Calculated properties

At the PBEsol ΔSCF on r²SCAN+rVV10 geometries level, a C atom (in C9H17N2O3Ti; bonded to H, O and 2 C; one of 2 alike) of the adsorbed product of the step O-Ti(C5H5)(NMe2)2* + O3 → O-Ti(NMe2)2(C5H5O3)* (earlier: TiCp(NMe2)3 binds at O-H and loses NMe2 as HNMe2) on low-cristobalite SiO2 (101) facet terminated by single silanols at 4.9/nm² (at a coverage of 0.61/nm²) (remark: its lab check passed, but had no case like this; the product may have lower forms) shows a core-level C 1s binding energy (from the vacuum level of the adsorbate-free surface, calibrated to one measured line) of 291.97 eV.
According to LAK on r²SCAN geometries, an In atom (bonded to 6 O; 2.74 Å from the defect) at interstitial H (charge +1; as a hydroxyl; nearest metals In at 2.6 Å, In at 2.7 Å, In at 3.1 Å, In at 3.3 Å and In at 3.4 Å) in amorphous In2O3 (remark: such values missed their lab check, which had only other elements; a learned potential made the glass; includes a lasting rearrangement of the glass) has a quadrupole coupling C_Q of ¹¹⁵In of -264 MHz.
According to r²SCAN+rVV10, the reaction Si-H + CH3OH → Si-OCH3 + H2 of one molecule with one Si-H bond in hydrogenated amorphous silicon, with 10% H (modelled as H12Si108) (at one 1.5 Å bond picked for a low transition state, with the attacked Si bonded to H at 1.50, Si at 2.32, Si at 2.36 and Si at 2.37 Å, and the leaving H to 1 Si) (remark: not checked against measurements; a learned potential made the glass; other bonds change too; some cells of the glass have a lower form) has an energy of the molecule beside the bond before it reacts (relative to the free gas and the empty glass) of -0.30 eV.
At the BEEF-vdW on rescaled rev-vdW-DF2 geometries level, one tantalum atom incorporated substitutionally on the silicon sublattice of TiSi2 (C54 phase) 4.6 Å below the Si/Ti-terminated (131) surface (lattice constants ordered a < b < c) (remark: the same calculation in rev-vdW-DF2 missed its lab check on pure metals) shows a substitution energy (Ta taken from solid Ta, Si returned to solid Si) of 1.57 eV.
At the harmonic transition-state theory on RPBE//rev-vdW-DF2 level, CH3OH* → CH3* + OH* on CH2CHCH2-precovered Mo(110) (2.7 CH2CHCH2/nm²) (A = 1.12 nm²) (remark: any barrier to entering the layer is left out; only an estimate, as no saddle converged) shows a log10 of the reaction probability per collision from the gas (300 °C, if the layer doesn't block it) of -9.7.
At the r²SCAN molecular dynamics level, a recoiling In atom in InP in F-43m (bonded to 4 P, 144-atom cell at 0 K, kicked along [0.27 -0.77 1], 48° from pointing at a bonded neighbour, on a line that passes 1.0 Å from the In atom 4.0 Å ahead) shows a greatest kinetic energy of any other atom (after a recoil of 17.2 eV) of 2.9 eV.
According to DD-RSH-CAM, Al_i in α-antimony tritelluride (remark: this charge state isn't settled) has a distance from the Al atom to its nearest neighbour, Te (charge +3) of 2.58 Å.
At the PBEsol at r²SCAN's lattice level, the (Li_i–Sn_Si) defect complex in diamond cubic elemental silicon (+1 charge state, C_2v configuration) shows a mean distance from Li to 4 Si neighbours (for the defect's Li, 64-site cell, one k-point) of 2.461 Å.